DFT results

ZrSSe/PtSe2 heterobilayer (ZrSSe on top, ordered Se-Zr-S from the bottom) at the midpoint between the AbC AbC and AbC BcA stackings, stacking order: bottom → top, anions: uppercase, in-plane lattices: strained to match
functional: rev-vdW-DF2
remark: not checked against measurements
potential step ΔV (upper minus lower vacuum): -19.8 mV

ZrSSe over HfSe2 (S, Zr and Se planes from the bottom up) at the AbC AcB/AbC BaC midpoint stacking, stacking order: bottom → top, anions: uppercase, in-plane lattices: strained to match
functional: rev-vdW-DF2
remark: not checked against measurements
potential step ΔV (upper minus lower vacuum): -67.5 mV